Calculated properties

[MS1] K3MgCoBiO6 (space group C2) (remark: doubtful: the run may have ended in a false, metastable or unconverged electronic or spin state): highest spin magnetic moment among all atomic sites = 0.961 μB